Computed values

| crystal | case | functional | remark | result |
|---|---|---|---|---|
| gaseous ZrO⁺ | doublet, cation of: zirconium monoxide | ωB97X-D3(BJ) | - | d(Zr–O) 1.682 angstrom |
| second transition state in the aqueous cleavage of the Zr-O bond of Zr(OH)3-OSi(OH)3 (a cluster model of a silicate of Zr) by HF2⁻ | 3 further explicit waters, etchant at 1 mol/L, a path on which the metal first binds the new group; at this point: Zr-F forms | B3LYP-D4/C-PCM | - | Zr–O distance to the leaving group 2.021 angstrom; absolute value of the imaginary frequency 87 cm-1; Zr···F distance for the bond being formed 3.087 angstrom; angle θ between the incipient bond and the bond to the leaving group (LG) 74 ° |
| first intermediate in the aqueous cleavage of the Zr-O bond of Zr(OH)3-OSi(OH)3 (a cluster model of a silicate of Zr) by H2O2 (keeping its O-O bond) | 3 further explicit waters, etchant at 1 mol/L, a path on which the metal first binds the new group; at this point: with the bond whole and a new group other than water on the metal | B3LYP-D4/C-PCM | - | Zr–O distance to the leaving group 2.043 angstrom |
| transition state of the gas-phase reaction Zr(N(CH3)2)4 + HOSiH2OSiH2OH → Zr(OSiH2OSiH2OH)(N(CH3)2)3 + HN(CH3)2 | singlet path; path: proton relay through the neighboring OH; second reactant: a molecular model of a pair of neighbouring silanols; surface modeled: silica | ωB97X-D3(BJ) | - | incipient Zr–O bond distance 2.43 angstrom; forming-bond Zr-O Mayer BO 0.25; incipient H–N bond distance 1.46 angstrom; forming-bond H-N Mayer BO 0.30; incipient H–O bond distance 1.86 angstrom; forming-bond H-O Mayer BO 0.11 |
| gaseous Zr(OiPr)2 | name: diisopropoxozirconium | ωB97X-D3(BJ) | a ground state's spin is unsure | distance from the zirconium centre to a ligand oxygen atom 1.900 angstrom; O–Zr–O angle 124 ° |
| 1st intermediate of Zr-O cleavage by aq. H$_{2}$PO$_{4}$⁻ (Zr(OH)$_{3}$-OZr(OH)$_{3}$, cluster model for ZrO$_{2}$) | 3 further explicit waters, etchant at 1 mol/L, a path on which the metal first binds the new group; at this point: with the bond whole and a new group other than water on the metal | B3LYP-D4/C-PCM | - | Zr–O distance to the leaving group 2.001 angstrom |
| the fifth transition state in the aqueous cleavage of the Zr-O bond of Zr(OH)3-OZr(OH)3 (a cluster model of ZrO2) by HO2⁻ (keeping its O-O bond) | 3 further explicit waters, etchant at 1 mol/L, a path on which the metal first binds the new group; at this point: Zr-O breaks | B3LYP-D4/C-PCM | - | Zr–O distance to the leaving group 3.104 angstrom; absolute value of the imaginary frequency 95 cm-1 |